{"compound": "gas-phase reaction SiMe3(NHSiMe3) + HF → SiMe3F + SiMe3(NH2)", "method": "PBE0-D3(BJ)", "remark": "not checked against measurements", "reaction enthalpy at 298 K [kJ/mol]": -73.8, "reaction entropy at 298 K and 1 bar [J/(mol K)]": 34}
{"compound": "the gas-phase reaction GaH2(iBu) → GaH + isobutane", "method": "ωB97M-V//PBE0-D3(BJ)", "remark": "not checked against measurements", "reaction enthalpy at 298 K [kJ/mol]": 40.5, "Gibbs energy of reaction at 298 K and 1 bar [kJ/mol]": 2, "Gibbs energy of reaction at 500 K and 1 bar [kJ/mol]": -25, "Gibbs energy of reaction at 700 K and 1 bar [kJ/mol]": -50}